First-principles data

Nb4CoP (P4/mcc) / r²SCAN+rVV10 / maximum directional plasma frequency ωp,max 2.57 eV / ħω_p,max − ħω_p,min 0.29 eV
Nb₁₀O₂₃I₄ (Cmm2) / r²SCAN+rVV10 / calculated Eg^dir 1.17 eV
RbBS₂ (R3m) / HSE06 hybrid DFT / calculated Eg^dir 3.89 eV
Ca₃Al₄Si₄ (Immm) / r2SCAN meta-GGA / formation enthalpy -0.27 eV atom⁻¹